Computed values

Calculations on a Bi_Te center in a sheet of Se1 Te1 Zr1 (under -2% of biaxial strain in its plane, 25% Bi) with DFT-PBE (remark: doubtful) yield an electron work function of 4.93 eV.

Calculations on the (0 0 1) surface plane of As2 Ta1 (C2/m) (13.5 Å film) with DFT-r2SCAN yield an electron work function of 5.07 eV.

With r2SCAN+rVV10, we obtain for the (0 1 0) surface plane of P2 Zr1 (Pnma) (7.0 Å film) an electron work function of 4.55 eV.

Calculations on a Cl_Se center in a sheet of Hf1 Nb1 S1 Se1 Te2 (1 in 6) with DFT-r2SCAN yield an electron work function of 4.93 eV.

Calculations on the (0 0 1) surface plane of MoPt2-type VPt2 (12.6 Å film) with DFT-PBEsol yield an electron work function of 5.37 eV.

With DFT-PBEsol, we obtain for the (001) surface of HfSnSe4 (I41/a) (3.4 Å film) an electron work function of 6.04 eV.

Experimentally, the (001) surface of Ir (Fm-3m) has a work function of 5.67 eV (fcc, single crystal, (001) face). With DFT-r2SCAN, we obtain for the (001) surface of fcc Ir (Fm-3m) (15.3 Å film) an electron work function of 5.62 eV.

Calculations on the (0 0 1) surface plane of MoAlB MAB phase (Cmcm) (4.6 Å film) with vdW-DF yield an electron work function of 4.15 eV.

With DFT (LDA), we obtain for a (0001) film of VSi2 (about 10 Å thick, with Mo for the outermost V) (remark: doubtful) an electron work function of 4.51 eV.

Calculations on the (1 0 0) surface plane of Ge1 Pd2 Si1 (Pmn2_1) (7.0 Å film) with DFT-PBE yield an electron work function of 4.55 eV.

Calculations on the (1 0 0) surface plane of C6 Nb3 Ta1 V2 (C2/m) (9.2 Å film) with DFT-r2SCAN yield an electron work function of 4.11 eV.

With revPBE, we obtain for the (11-20) surface plane of Co1 Ni1 Si4 (R-3m) (7.5 Å film) an electron work function of 4.86 eV.

With DFT-PBE, we obtain for the (1 0 0) surface plane of Ca1 Sn1 (Cmcm) (4.8 Å film) an electron work function of 3.17 eV.

With DFT-PBEsol, we obtain for the (1 0 1) surface plane of tetragonal Zr2Fe (4.2 Å film) an electron work function of 3.67 eV.

With DFT-PBE, we obtain for a 2D sheet of CdI2-type FeBr2 (3 layers) an electron work function of 5.11 eV.

Calculations on the (1 0 0) surface plane of Ge1 Si1 Ti1 (C2/m) (20.6 Å film) with DFT (LDA) yield an electron work function of 4.34 eV.

Calculations on a neutral V_In center (4-fold site) in a sheet of In2 S4 Zn1 (28-atom cell) with DFT (LDA) (remark: doubtful) yield an electron work function of 6.93 eV.

Calculations on the (11-20) surface plane of Cu1 Ni1 Sb2 (P-3m1) (4.0 Å film) with DFT-r2SCAN yield an electron work function of 4.37 eV.

Calculations on a 2D sheet of S1 Se1 Sn1 Te2 Zr1 with DFT (LDA) yield an electron work function of 5.61 eV.

Calculations on the (0 1 0) surface plane of B2 Fe1 Ni1 (Pmn2_1) (10.2 Å film) with DFT (LDA) yield an electron work function of 4.81 eV.

Calculations on the (10-10) surface of HfTa2C3 (P-3m1) (11.1 Å film) with DFT-PBE yield an electron work function of 4.45 eV.

As measured, the (001) surface of Fe (Im-3m) has a work function of 4.68 eV (bcc, single crystal, (001) face). With DFT-r2SCAN, we obtain for the (0 0 1) surface plane of ferrite (Fe) (17.0 Å film) an electron work function of 3.74 eV.

Calculations on the (010) surface of NbW2Mo3 (Amm2) (9.0 Å film) with DFT-PBEsol yield an electron work function of 4.36 eV.

Calculations on a 2D sheet of Fe1 Mn1 Se1 Te1 (Pmm2) (1 layer) with PBE+D3(BJ) (remark: doubtful) yield an electron work function of 4.29 eV.